Crystal; Symmetry; Case; Functional; Remark; Result
amorphous InGaO_x (In/Ga = 1/5); -; "O atom (bonded to 3 Ga; 3.00 Å from the defect) at an O vacancy (charge +2; the missing O was bonded to 1 In and 3 Ga; nearest metals In at 2.0 Å, Ga at 2.2 Å, Ga at 2.4 Å, Ga at 2.8 Å and Ga at 3.3 Å)"; HSE06 on r2SCAN geometries; "such values missed their lab check; a learned potential made the glass; includes a lasting rearrangement of the glass"; ¹⁷O quadrupolar coupling constant C_Q 5.85 MHz
single HCl molecule on freestanding graphene with a pore formed by removing one six-carbon ring and substituting N for the 6 edge atoms; -; -; HSE06-D3(BJ) on r2SCAN+rVV10 geometries; r2SCAN+rVV10 missed its lab check on the few such cases measured; energy of physisorption (negative if energetically favourable) -0.480 eV
low-density amorphous InGaZnO4 (5.53 g/cm³); -; "O atom (bonded to 3 In and 1 Ga; 3.38 Å from the defect) at interstitial H (charge -1; as H on metal; nearest metals In at 1.8 Å, In at 2.1 Å, Zn at 2.9 Å, In at 3.4 Å and In at 3.5 Å)"; r2SCAN; "such values missed their lab check; a learned potential made the glass; usually not the lowest form at this charge"; "¹⁷O quadrupolar coupling constant C_Q -2.73 MHz; asymmetry parameter η of the electric field gradient tensor 0.12"
lanthanum nickel borocarbide (LaNi2B2C); I4/mmm, tetragonal; r2SCAN-optimized geometry; HSE06 + Boltzmann transport with a constant mean free path; not checked against measurements; "three-axis-averaged transverse orbital Δρ/ρ(0) at Bℓ = 100 T nm (ℓ the mean free path) 0.34 %; three-axis-averaged transverse orbital Δρ/ρ(0) at Bℓ = 1000 T nm (ℓ the mean free path) 17 %; longitudinal orbital MR ratio [ρ(B) − ρ(0)]/ρ(0) at Bℓ = 100 T nm, three-axis mean 0.25 %; longitudinal orbital MR ratio [ρ(B) − ρ(0)]/ρ(0) at Bℓ = 1000 T nm, three-axis mean 11 %"